{"formula": "titanium nitride Ti4N", "sg": "C2/m, No. 12", "xc": "r²SCAN", "magnetization M [μ_B/atom]": 0.00}
{"formula": "Co2FeSb3O12", "sg": "P2_12_12, No. 18", "xc": "r2SCAN+U", "magnetization M [μ_B/atom]": 0.00}
{"formula": "Li3Sc(BO3)2", "sg": "P2_1/c, No. 14", "xc": "r2SCAN+rVV10", "magnetization M [μ_B/atom]": 0.00}
{"formula": "Na2Nb4O7(SeO3)4", "sg": "P-1, No. 2", "xc": "r2SCAN+rVV10", "magnetization M [μ_B/atom]": 0.00}